First-principles data

crystal & symmetry & system & theory & remark & result \\
\hline
bare Ru(0001) & - & tricarbonyl(trimethylenemethane)ruthenium adsorbed on a full inhibitor layer of N,N-dimethylaniline (bound by PhNMe2 → C8H10N* + ½ H2; 1.9 per nm²), 1.57 nm² cell, gas at 10 Pa & transition-state theory on optB88-vdW//r2SCAN+rVV10 & not checked against measurements; with estimated vibrations & log₁₀ of the equilibrium fractional surface coverage of the undissociated molecule at 250 °C, reactions excluded -8.0 \\
amorphous Si$_{3}$N$_{4}$ with surface densities of 4.3 NH$_{2}$ and 4.3 NH per nm² & - & reaction N-H* + Hf(NMe2)4 → N-Hf(NMe2)3* + HNMe2 (Hf(NMe2)4 = tetrakis(dimethylamido)hafnium) at a full inhibitor layer of methanesulfonic acid (bound by MeSO3H + NH2* → CH3SO3* + NH3; 3.4 per nm²), 1.16 nm² cell, gas at 10 Pa & transition-state theory on rev-vdW-DF2//r2SCAN+rVV10 & not checked against measurements; its edge-sharing tetrahedra may be unusually reactive; one patch of a glass that a learned potential made; the slab has a lower form; with estimated vibrations & Arrhenius parameter E$_{a}$ for the rate constant from the adsorbed state at 250 °C 2.40 eV; log10 of the forward rate constant from the adsorbed state (s⁻¹) at 250 °C -10.0; log10 γ (γ = reaction probability per collision) at 250 °C -28.3 \\
a-SiO$_{2}$ with a surface OH coverage of 4.1 per nm² & - & reaction O-H* + Hf(OiPr)4 → O-Hf(OiPr)3* + iPrOH (Hf(OiPr)4 = tetraisopropoxohafnium) at a full inhibitor layer of bis(dimethylamino)dimethylsilane (bound by SiMe2(NMe2)2 + H* → SiC4H12N* + C2H7N; 2.1 per nm²), less one molecule per cell,, 1.45 nm² cell, gas at 10 Pa & transition-state theory on r2SCAN+rVV10 & not checked against measurements; an unconfirmed saddle; crowded by its periodic images; one patch of a glass that a learned potential made; the reference layer relaxed to a lower form; the slab has a lower form; with estimated vibrations & Arrhenius parameter E$_{a}$ for the rate constant from the adsorbed state at 250 °C 0.07 eV; log10 of the pre-exponential factor for the reaction from the adsorbed state in s⁻¹ at 250 °C 11.5; log10 of the forward rate constant from the adsorbed state (s⁻¹) at 250 °C 10.8 \\
amorphous In-Ga oxide (In:Ga = 2:1) & - & In atom (bonded to 6 O; to 5 O without the defect; 2.37 Å from the defect) at interstitial H (charge -1; as a hydroxyl; nearest metals In at 2.4 Å, In at 2.5 Å, In at 2.6 Å, Ga at 2.8 Å and In at 3.1 Å) & HSE06 on r2SCAN geometries & such values missed their lab check, which had only other elements; a learned potential made the glass; the structure isn't a minimum in HSE06; it may ionize in a larger cell; metals trap two of the electrons, and in HSE06 such forms are almost never as stable as charge +1 & ¹¹⁵In nuclear quadrupole coupling constant (C_Q) 191 MHz \\
wurtzite gallium nitride & P6$_{3}$mc, hexagonal & Na$_\text{i}$, in the lowest form on its migration path & DFT (r2SCAN) & not checked against measurements & ΔV$_{rel}$ (q = +1, E$_{F}$ = E$_{V}$) 10.8 Å3; V$_{rel}$ (q = +1, E$_{F}$ = CBM) 16.5 Å3 \\
Sr single atom on pristine 1H-phase MoTe$_{2}$ monolayer, free-standing & - & where it lands & r2SCAN+rVV10 & this method missed its lab check & out-of-plane distance from the center plane of the sheet 4.14 angstrom \\
adlayer of atomic Si on Si-terminated hexagonal MoSi2(10-11) & - & 1.07 nm² cell & r2SCAN+rVV10//rev-vdW-DF2 & not checked against measurements; lies above a mixture of thinner and denser layers in rev-vdW-DF2 & average formation energy per adsorbate with respect to SiH$_{4}$ and H$_{2}$ gases, 13.1 adsorbates/nm² -0.06 eV \\
amorphous MgSiO3 & - & reaction Si-O + H2O → Si-OH + H-O of one molecule with one Si-O bond, at one 1.62 Å bond picked as typical, with the attacked Si bonded to 4 O, and the leaving O to 2 Si at an angle of 122° to the bond & rev-vdW-DF2 on r2SCAN+rVV10 geometries & not checked against measurements; a learned potential made the glass; other bonds change too; the search is unsure in glasses with a metal & E(pre-reaction complex) − E(empty glass) − E(free molecule) -0.72 eV \\
an isolated pair of neutral Fe and Ta atoms & - & lowest electronic state found, head-on collision, by centre-of-mass energy & scalar-relativistic Hartree-Fock & not checked against measurements & minimum approach distance at an energy of 300 eV 0.840 angstrom; minimum approach distance at an energy of 1000 eV 0.636 angstrom; minimum approach distance at an energy of 3000 eV 0.4606 angstrom \\
Al$_{2}$Ti & Cmmm, orthorhombic & Cl substituting for Al in an off-center position, the 4j Al site, with the a axis shorter than b & r2SCAN + defect scattering theory & not checked against measurements & average residual resistivity per at.% over crystal directions, dilute limit 41.9 μΩ cm per at.%; a-axis residual resistivity per atomic percent in the dilute limit 32.0 μΩ cm per at.%; b-axis residual resistivity per atomic percent in the dilute limit 41.1 μΩ cm per at.%; c-axis residual resistivity per atomic percent in the dilute limit 52.4 μΩ cm per at.% \\
reaction 3 Rh(Me-amd)(CO)2(g) + 8 SiH3Cl(g) → Rh3Si4(s) + 3 CH3NCCH2(g) + 4 SiCl2(g) + 3 HCN(g) + 6 CO(g) + 33/2 H2(g) & - & Me-amd: N,N'-dimethylacetamidinate & rev-vdW-DF2 & this method missed its lab check, putting depositions too far uphill & ΔE$_{rxn}$ (electronic) 13.59 eV; Gibbs reaction energy at 200 °C, all gases at 1 bar each -2.12 eV; Gibbs reaction energy at 300 °C, all gases at 1 bar each -4.91 eV; Gibbs reaction energy at 400 °C, all gases at 1 bar each -7.72 eV \\
gas-phase dissociation SnMe3(OAc) → SnMe2(OAc) + CH3 & - & - & ωB97M-V//ωB97X-D3(BJ) & not checked against measurements & bond cleavage energy at 0 K 2.98 eV \\